RbCl2 in I4/mmm; DFT-r2SCAN; lowest optical phonon at the zone centre (negative if imaginary): 26.93 cm⁻¹
CdPb₂S₃ in Immm, ε_biax = -1.6% in the (001) plane; DFT-PBEsol; lowest optical phonon at the zone centre (negative if imaginary): 35.31 cm⁻¹
BiSI in P2₁/m; r²SCAN+D3(BJ); lowest optical phonon at the zone centre (negative if imaginary): 41.21 cm⁻¹
InGa₂AlAs₄ in P3m1; DFT-r2SCAN; lowest optical phonon at the zone centre (negative if imaginary): 43.13 cm⁻¹